Computed values

1. amorphous SiO2 with 4.1 OH per nm², reaction [CH3O3S]* + Ru(EtCp)2 → EtCp* + [CH3O3S]Ru(EtCp) (Ru(EtCp)2 = bis(ethylcyclopentadienyl)ruthenium) at a full inhibitor layer of methanesulfonic acid (bound by MeSO3H + OH* → CH3SO3* + H2O; 3.4 per nm²), less one molecule per cell,, 1.45 nm² cell, gas at 10 Pa: transition-state theory on r2SCAN+rVV10 (remark: not checked against measurements; from a constrained structure, not a true saddle; one patch of a glass that a learned potential made; the constraint may raise the top; the slab has a lower form; with estimated vibrations) base-10 logarithm of the Arrhenius A factor for reaction from the adsorbed precursor state in s⁻¹ at 250 °C 11.1, log10 of the rate constant from the adsorbed state in s⁻¹ at 250 °C -26.3
2. bare Ru(0001), reaction Hf(NEtMe)4 → Hf(NEtMe)3* + NEtMe* (Hf(NEtMe)4 = tetrakis(ethylmethylamido)hafnium) at a full inhibitor layer of aniline (bound by aniline → C6H6N* + ½ H2; 1.9 per nm²), 1.57 nm² cell, gas at 10 Pa: transition-state theory on r2SCAN+rVV10 (remark: not checked against measurements; with estimated vibrations) base-10 logarithm of the Arrhenius A factor for reaction from the adsorbed precursor state in s⁻¹ at 250 °C 9.7, log10 of the rate constant from the adsorbed state in s⁻¹ at 250 °C -4.1